Q: What does rev-vdW-DF2 give for the reaction Mo(N(CH3)2)3(NH2)* → Mo(N(CH3)2)2(NH2)* + N(CH3)2* on Mo/N-terminated β-Mo2N(001) (remark: this method missed its lab check; the barrier may be too low, as DFT didn't follow the whole path)?
A: The activation barrier from the adsorbed reactant is 0.67 eV.